We ran r2SCAN on a (11-20)-oriented RbO3Br surface in R3m, no. 160 (6.1 Å slab) and found that its mean nearest-neighbour (NN) spacing is 1.904 Å, its geometric slab thickness excluding atomic radii is 5.202 Å and its shortest interatomic distance d_min is 1.651 Å.

We ran PBE+D3 on Ge_{P} (site 3 of 3) in In4P3As in Pm, no. 6 (substituted fraction x = 1/12) (remark: doubtful: it includes the strain energy of another functional's geometry) and found that its ΔE_sub is 1.35 eV.

We ran PBE on Va_{Y}[0] in lanthanum yttrium oxide (LaYO3) in P3m1, no. 156 (30 atoms per supercell) and found that its net spin magnetic moment per cell is 3 μ_B and its maximum local spin moment is 0.383 μ_B.

We ran PBE+D3(BJ) on a neutral Cl vacancy (2-fold site) in ZrCl4 in P2/c (30-atom cell) and found that its net spin magnetic moment per cell is 1 μ_B and its maximum local spin moment is 0.358 μ_B.

We ran LDA on a neutral Sc-on-Ni antisite in half-Heusler ScNiSb in F-43m (24-atom cell, from the pure elements) and found that its defect formation energy is 4.46 eV.

We ran PET-OMat-S (machine-learned potential) on a neutral Zr interstitial in α-Zr in P63/mmc (36-atom cell, from the pure elements) and found that its defect formation energy is 3.54 eV.

When Ge_{C}[0] (site 2 of 5) in GeSi5C5Sn in P3m1, no. 156 (36 atoms per supercell) is calculated with PBE, the density of electronic states g(E) within roughly 0.4 eV on either side of the Fermi level is 0.153 states/eV per atom.

When rhombohedral cadmium metastannate is calculated with PBEsol, the E_f is -1.52 eV atom⁻¹.